Ni₂RhAl₄ in R3̄m, #166, fixed Ir₂RhAl₄ cell | r2SCAN | electronic density of states near the Fermi level (within about 0.2 eV): 0.242 states/eV per atom
Ba₂Rh₂Zn in Immm, #71 | PBEsol | atomic volume: 23 Å^3/atom